formula  space group  system  theory  remark  result
rhombohedral AlLaO3  R-3c  N-for-O substitution next to a vacant Al site, in its lowest form at each charge  HSE06  rough, as the host's stress is far from linear; it may have changed its form; not checked against measurements  change in defect formation energy at -2% biaxial strain in the (001) plane for charge state +2, with the Fermi level at the VBM 322 meV
4H-SiC  P63mc  Be on Si's site next to Ga on Si's site, in its lowest form at each charge  HSE06  the spin is unsure; it may have changed its form; not checked against measurements  change in defect formation energy at -2% biaxial strain in the (001) plane for charge state -1, with the Fermi level at the VBM -90 meV
monoclinic HfO2  P21/c  La on Hf's site next to interstitial H, in its lowest form at each charge  HSE06  it may have changed its form; not checked against measurements  change in defect formation energy at -2% biaxial strain in the (001) plane for charge state -2, with the Fermi level at the VBM 446 meV